DFT results

Formula, Symmetry, Case, Functional, Remark, Result
MgO (magnesium oxide), -, "vacancy–nitrogen complex (Va_Mg–N_O), charge +1, spin 1, about Cs symmetry, nucleus: O with 1 N at 1.30 Å and 4 Mg at 2.16 to 2.45 Å, 1.3 Å from the atom with the most spin", PBEsol on HSE06 geometries, -, isotropic ¹⁷O hyperfine coupling a -5.38 MHz; axial ¹⁷O hyperfine coupling b (A∥ = a + 2b) 15.5 MHz; quadrupole coupling eQVzz/h of ¹⁷O -9.12 MHz; net spin on the atom (in its Voronoi cell) 0.362 electrons
"Mo(110), with half a layer of O in threefold hollows (2×1)", -, "one impact of a neutral 50 eV Ar atom, incident along the normal, on a line that passes 0.72 Å from O 1.1 Å above the top and 0.97 Å from Mo 0.1 Å below the top, slab at 0 K", PBEsol on r2SCAN geometries, "not checked against measurements; one trajectory, not a mean", "lasting energy change (of the relaxed slab and whatever left it, at rest, over the untouched slab and the free projectile) 0.50 eV"
NH2NH adsorbed on the MeCp-precovered Ir(211) surface (1.6 MeCp/nm²), -, surface cell area 1.82 nm², r2SCAN+rVV10//rev-vdW-DF2, the same calculation in rev-vdW-DF2 missed its lab check on clean surfaces, formation energy (against NH3(g) and H2(g)) 0.30 eV
α-Al2O3, R-3c, "mercury atom occupying an aluminum lattice site (Hg_Al), charge +2, spin 1/2, about C1 symmetry, nucleus: O with 4 Al at 1.86 to 1.98 Å, 2.53 Å from the atom with the most spin", HSE06, -, isotropic ¹⁷O hyperfine coupling a -7.27 MHz; axial ¹⁷O hyperfine coupling b (A∥ = a + 2b) -7.81 MHz; quadrupole coupling eQVzz/h of ¹⁷O 1.97 MHz; field-gradient asymmetry η 0.60; net spin on the atom (in its Voronoi cell) 0.044 electrons; net s spin on the atom (in its PAW sphere) 0.001 electrons
wurtzite Al0.67Sc0.33N co-doped with Mg (4.17% of cation sites) and Ti (4.17% of cation sites), -, "0 GPa, one Al28Sc16Ti2Mg2N48 quasirandom supercell, lowest of the unconstrained ferroelectric switching paths found, 48 formula units", r2SCAN+rVV10, not checked against measurements, switching barrier 41.5 meV per formula unit
α-cristobalite SiO2(101) surface with 4.9 single silanol groups per nm², -, "band of the symmetric Si-O stretch of O bonded to two Si (mixed with the symmetric Si-C stretch of CH3 bonded to Si; motion of the slab's own bonds; one mode per cell) at the reacting site after the step O-H* + SiMe2(NMe2)2 → O-SiMe2(NMe2)* + HNMe2, cell area 1.6 nm²", PBEsol, "not checked against measurements; the product may have lower forms; less sure, as it couples to atoms that were held", "infrared intensity (per cell, field normal to the surface) 1.5 km/mol"
a-InGaO (In:Ga = 1:1), -, "O atom (bonded to 5 In at 2.21 to 2.55 Å), quenched structure 5, no defects", r2SCAN with semicore states, such values missed their lab check; a learned potential made the glass, quadrupole coupling C_Q of ¹⁷O 1.76 MHz
AlN (aluminum nitride), -, "zirconium–silicon complex (Zr_Al–Si_Al), charge 0, spin 1, about C1 symmetry, nucleus: Al with 4 N at 1.84 to 1.90 Å, 3.22 Å from the atom with the most spin", HSE06, the isotropic part lacks core polarization, principal ²⁷Al hyperfine value (smallest in size) 10.1 MHz; principal ²⁷Al hyperfine value (middle in size) 10.9 MHz; principal ²⁷Al hyperfine value (largest in size) 12.8 MHz
initially adsorbate-free W(110) slab with F added at an areal density of 4.7 nm⁻², -, "recoil ejection of W from the surface, W kicked along the outward surface normal with 11.67 eV, bonded by 10 W-W and 1 W-F bonds, 1.59 Å beneath the topmost atom, 0.85 nm² supercell, T = 0 K, single trajectory", r2SCAN molecular dynamics, -, gain in potential energy (at 15.73 fs) 1.29 eV; gain in potential energy (at 33.07 fs) 2.98 eV; gain in potential energy (at 49.13 fs) 4.62 eV; gain in potential energy (at 72.01 fs) 6.28 eV; gain in potential energy (at 94.9 fs) 7.62 eV; gain in potential energy (at 124.32 fs) 8.60 eV
β-PbF2(111), -, "reaction Pb* + F* + SiH4(g) → PbH* + SiH3F(g) at a top Pb atom (originally bonded to 7 F), 1.35 nm² cell", ωB97M-V//r2SCAN+rVV10, not checked against measurements; may include a rearrangement of the surface, reaction energy of the ligand's uptake 0.57 eV
dissociation of adsorbed CHOH into HCO* and H* on Al-terminated ZrAl3(110) (D0₂₃ structure), -, -, rev-vdW-DF2, not checked against measurements, reaction energy (each species adsorbed separately) -0.77 eV
beta-Ga2O3, C2/m, "zinc–nitrogen complex (Zn_Ga–N_O), charge +3, spin 1/2, on the Ga site with 4 O at a mean 1.84 Å and the O site with 3 Ga at a mean 1.91 Å, about Cs symmetry, nucleus: O with 1 N at 1.36 Å and 2 Ga at 1.97 to 2.25 Å, 1.36 Å from the atom with the most spin, mean of 2 alike", HSE06, -, net p spin on the atom (in its PAW sphere) 0.085 electrons
m-HfO2, -, "osmium atom occupying a hafnium lattice site (Os_Hf), charge +1, spin 3/2, about C1 symmetry, nucleus: O with 3 Hf at 2.06 to 2.13 Å, 2.77 Å from the atom with the most spin", r2SCAN on HSE06 geometries, -, quadrupole coupling eQVzz/h of ¹⁷O 1.67 MHz; net spin on the atom (in its Voronoi cell) 0.037 electrons
(-111)-oriented monoclinic ZrO2 after surface hydroxylation (4.5 × 10¹⁴ OH/cm² in bridging sites), -, "C atom (bonded to 3 H and N; one of 6 alike) of intact adsorbed HfCp(NMe2)3, surface coverage 0.75 nm⁻²", r2SCAN on r2SCAN+rVV10 geometries, "partly dissociated, with a bond stretched by over 18%; at best metastable, as a reacted form is lower; a bond of the surface opens", "Bader charge of C (ground state) 0.28 e; Bader charge of C (with the core hole, counting its charge) -0.82 e; adsorbate's gain of Bader electrons with the core hole (which overstates the charge transfer) 0.14; range of the initial-state C 1s shifts over the like atoms (highest less lowest) 0.49 eV"
the product complex of the gas-phase protolysis Rh(CH2CHCH2)3 + CH3CH2OH → Rh(CH2CHCH2)2(CH3CH2O) + CH3CHCH2, -, singlet, ωB97X-D3(BJ), -, entropy at 298 K and 1 bar relative to the separated reactants -181.8 J/(mol K); total Hirshfeld charge on the first reactant's atoms 0.31 e
a-GaZnO (Ga:Zn = 2:1), -, "Ga atom (neighbours O at 1.85, 1.94, 1.95, 1.96 and 1.98 Å; nearest metal Ga at 3.09 Å; 4.43 Å from the defect) at an O vacancy (charge +1; the missing O was bonded to 2 Ga and 1 Zn; nearest metals Ga at 1.7 Å, Zn at 2.3 Å, Ga at 3.1 Å, Ga at 3.3 Å and Ga at 3.4 Å)", r2SCAN, a learned potential made the glass; it may ionize in a larger cell; this form is never the stable one in HSE06, net s spin on the atom (in its PAW sphere) 0.003 electrons; net p spin on the atom (in its PAW sphere) 0.000 electrons; net d spin on the atom (in its PAW sphere) 0.000 electrons
ZnTe, F-43m, "vacancy on Zn's site, charge -2, no free-carrier scattering, 1e20 defects/cm³", PBEsol (partly with r2SCAN force constants) + T-matrix and Boltzmann transport, the same calculation in r2SCAN missed its lab check on dopants that give free carriers; the defect's scattering is probably a little low; a lower structure may have been missed; this charge state may not be the stable one, mean phonon-defect scattering rate (0.5 THz) 0.39 ns⁻¹; mean phonon-defect scattering rate (1 THz) 9.1 ns⁻¹; mean phonon-defect scattering rate (1.5 THz) 38 ns⁻¹; mean phonon-defect scattering rate (2 THz) 49 ns⁻¹
nitrided SiO2/4H-SiC(11-20), -, Si atom (bonded to 1 H at 1.80 Å and 4 C at 1.89 to 1.93 Å; bonded to the added H; 5.3 Å into the 4H-SiC from the interface) at interstitial H (charge -1; 6.8 Å into the 4H-SiC from the interface) in a stack, HSE06 ΔSCF, atoms' shifts narrowly missed their lab check; one small model of the interface; the frozen core made Si's shifts 12% too large in test molecules, core-level Si 2p binding-energy shift (relative to the same atom without the defect) -0.56 eV
HfB2 (hafnium boride), P6/mmm, chlorine hopping between interstitial positions, r2SCAN+rVV10 on rescaled r2SCAN geometries, not checked against measurements, migration barrier for diffusion in three dimensions (without zero-point energy) 1.08 eV; migration barrier for diffusion in three dimensions (with zero-point energy from r2SCAN) 1.05 eV
amorphous In-Ga-Zn-O (In:Ga:Zn = 1:4:1), -, "Ga atom (bonded to 5 O; 3.23 Å from the defect) at an O vacancy (charge +2; the missing O was bonded to 1 In, 1 Ga and 1 Zn; nearest metals Ga at 2.4 Å, Zn at 2.6 Å, In at 2.6 Å, Ga at 2.8 Å and Ga at 2.9 Å)", r2SCAN, "not checked against measurements; a learned potential made the glass; without the cell's charged background, about 0.2 eV higher per unit of positive charge; with the core hole its sign may differ", initial-state Ga 1s binding-energy shift (relative to its element's mean in the defect-free film) 0.25 eV; initial-state Ga 1s binding-energy shift (relative to the same atom without the defect) 0.23 eV
MoC (molybdenum carbide), P-6m2, "tin diffusion via vacancies, Mo-substitutional, in a pair with V_Mo, rich limits at Δμi = 0 or zero vacancy formation energy, whichever is reached first, without other compounds", PBEsol on r2SCAN geometries, the same calculation in r2SCAN missed its lab check; diffusion in real samples may be far faster, activation energy of diffusion with equilibrium vacancies (Mo-rich) 9.08 eV; activation energy of diffusion with equilibrium vacancies (C-rich) 8.63 eV
bare Ta(110) surface, -, "ordered monolayer of the amine C10H6F17N (R-NH2 → RNH2*, R = 1H,1H,2H,2H-perfluorodecyl), areal density 3.26 nm⁻², 1-molecule supercell", optB88-vdW on rev-vdW-DF2 geometries, not checked against measurements; noisy by about 0.05 eV, work function of the uncoated surface 4.97 eV
amorphous form of In2O3, -, "O atom (of a hydroxyl; neighbours In at 2.27 Å (which has 5 O), In at 2.30 Å (4 O), In at 2.31 Å (5 O); H at 0.985 Å; 0.99 Å from the defect) at an O vacancy holding two H (charge +2; as one H on metal and a hydroxyl; the missing O was bonded to 3 In; nearest metals In at 2.2 Å, In at 2.3 Å, In at 2.4 Å, In at 3.2 Å and In at 3.2 Å)", LAK ΔSCF on r2SCAN geometries, "a learned potential made the glass; without the cell's charged background, about 0.2 eV higher per unit of positive charge", core-level O 1s binding-energy shift (relative to its element's mean in the defect-free film) 1.72 eV
ZnO (zinc oxide), -, "iron in an interstitial position (Fe_i), charge state +2, 4 unpaired electrons, free-carrier scattering neglected, defect concentration 1 × 10²⁰ cm⁻³, T = 300 K, RTA", r2SCAN + T-matrix and Boltzmann transport, this method missed its lab check on dopants that give free carriers; the defect's scattering is probably a little low; leaves out scattering by the defect's spin or reorientation, phonon frequency (below which 50% of the heat is carried) 1.9 THz; phonon mean free path (below which 50% of the heat is carried) 82 nm